DFT results

| crystal | case | method | remark | result |
|---|---|---|---|---|
| the aqueous equilibrium C6H10N3O2⁺ ⇌ C6H9N3O2 + H⁺ | ligand, in any protonation state: L-histidinate | PBE0-D3(BJ)/SMD//B3LYP-D4 with no outer waters and a literature proton hydration energy | the same calculation in ωB97M-V/SMD missed its lab check; the method's mean absolute error on like measurements is 3.8 log units | acid dissociation exponent at 25 °C 6.8 |
| pair of neutral Cu and Cs atoms in vacuum | lowest electronic state found, classical scattering by the repulsive part of the potential, by centre-of-mass energy | scalar-relativistic PBE0 | not checked against measurements | MTCS at 100 eV 4.41 Å²; MTCS at 300 eV 2.82 Å²; MTCS at 1000 eV 1.60 Å²; MTCS at 3000 eV 0.843 Å² |
| bare TiN(100) | reaction WF6 → WF5* + F* at a full inhibitor layer of acetylacetone (enol) (bound by Hacac → C5H7O2* + ½ H2; 3.4 per nm²), 1.78 nm² cell, gas at 10 Pa | transition-state theory on rev-vdW-DF2//r²SCAN+rVV10 | not checked against measurements; each molecule is taken to wait as the bound ion; its electronic state is in doubt; the adsorbed precursor is ionized, so this holds only at about one per cell; with estimated vibrations | activation energy of the reaction from the adsorbed state, from the local Arrhenius slope at 400 °C 2.44 eV; lg(k/s⁻¹) for the reaction starting from the adsorbed state, 400 °C -7.4; log10 of the site-normalised forward rate (s⁻¹) at 400 °C, reverse step neglected -12.2 |
| amorphous Si3N4 with 4.3 NH2 and 4.3 NH per nm² | reaction ZrCp(NMe2)3 → ZrC11H23N3* (in which the surface's N-Si bond parts; ZrCp(NMe2)3 = (cyclopentadienyl)tris(dimethylamido)zirconium), 1.16 nm² cell | rev-vdW-DF2//r²SCAN+rVV10 | not checked against measurements; its edge-sharing tetrahedra may be unusually reactive; one patch of a glass that a learned potential made; other bonds change too; the slab has a lower form | ΔE_rxn (separated reactants → adsorbed products, surface annealed) -1.32 eV |